First-principles data

When LiAg₂AlF₆ (space group Fm3̄m) is calculated with r²SCAN, the volume is 11.1 Å3/atom.

When Cs₂PbPdBr₆ (space group Fm3̄m) is calculated with r2SCAN+rVV10, the enthalpy of formation is -1.27 eV/atom.

We ran r2SCAN+rVV10 on Sc₃TcPt₂Sb₃ (space group Imm2) and found that its volume is 21.3 Å3/atom.

We ran HSE06 on Pb2Bi2Te5 (space group P-3m1) and found that its calculated Eg is 1.01 eV.

We ran r²SCAN on Sc2Pd3AgSi4 (space group P4/nmm) and found that its density is 6.39 g/cm^3, its decomposition energy (negative if stable) is 42 meV/atom, its cohesion energy is 4.89 eV/atom and its Fermi-level density of states is 0.38 per eV per atom.

We ran r²SCAN on GdZnSi (space group I4̄m2) and found that its net magnetization is 2.48 μB/atom.

We ran GGA-PBE on YMn4Al8 (space group I4/mmm) and found that its volume is 15.1 Å3/atom.

We ran rev-vdW-DF2 on TlSO₃F (space group P2₁/m) and found that its volume is 16.9 Å3/atom.

When wurtz-stannite Cu₂ZnSiS₄ is calculated with r²SCAN, the shear modulus μ is 39 GPa and the Young's modulus is 101 GPa.

We ran r2SCAN+U on KMnFeF7 (space group Imma) and found that its calculated Eg is 2.00 eV.

When Cs₂KYCl₆ (space group Fm3̄m) is calculated with G₀W₀@r2SCAN, the minimum direct gap from r²SCAN-based G₀W₀ is 8.38 eV and the direct QP gap minus fundamental QP gap (G_0W_0 from r2SCAN) is 0.00 eV.

We ran r2SCAN+U on CoB2O4 (space group Pc) and found that its net magnetization is 0.00 μB/atom.

When GaCrReO₆ (space group P4₂nm) is calculated with r2SCAN+rVV10, the density is 7.34 g/cm^3, the decomposition energy (negative if stable) is 24 meV/atom and the cohesion energy is 5.60 eV/atom.

When LaTeI (space group P2₁/c) (gap: HSE06, wavelength: 589, thickness: 500) is calculated with r2SCAN+D4 with independent particles and HSE06's gap, where absorption reaches 1 per μm (remark: by direct transitions alone, 0.08 eV above the indirect gap), the photon energy at which the absorption coefficient reaches 1 μm⁻¹ is 2.34 eV.

When Mn₅Br₈ (space group C2/m) is calculated with r2SCAN+U, the max. atomic moment is 4.59 μ_B.

When RbGeBr₃ (space group I4/mcm) is calculated with r2SCAN+rVV10, the density is 4.11 g/cm^3, the decomposition energy (negative if stable) is 22 meV/atom and the cohesion energy is 3.04 eV/atom.